Calculated properties

crystal & system & method & remark & result \\
\hline
AlN(0001) with θ(NH$_2$) = 0.75 and θ(NH$_3$) = 0.25 per top-layer Al atom & tetraisopropoxohafnium adsorbed, 1.00 nm² cell & r²SCAN+rVV10 & crowded by its periodic images; the polar slab has an unscreened field & nearest-neighbor distance from the molecule's Hf to surface N 2.56 Å; nearest-neighbor distance from the molecule's O to surface H 2.09 Å; total Bader charge of the adsorbed molecule -0.05 e \\
amorphous Si$_3$N$_4$ surface with 4.3 NH$_2$ nm⁻² and 4.3 NH nm⁻² & Hf(NO3)4 adsorbed, 1.16 nm² cell & r²SCAN+rVV10 & one patch of a glass that a learned potential made; the slab has a lower form & nearest-neighbor distance from the molecule's Hf to surface N 2.28 Å; nearest-neighbor distance from the molecule's O to surface H 2.08 Å; maximum Hf-O bond elongation upon adsorption 6 %; total Bader charge of the adsorbed molecule -0.22 e \\
clean TiN(100) & trichloro(cyclopentadienyl)hafnium adsorbed, 1.16 nm² cell & r²SCAN+rVV10 & - & nearest-neighbor distance from the molecule's Hf to surface N 2.13 Å; nearest-neighbor distance from the molecule's Cl to surface Ti 2.51 Å; maximum Hf-Cl bond elongation upon adsorption 9 %; total Bader charge of the adsorbed molecule -0.52 e \\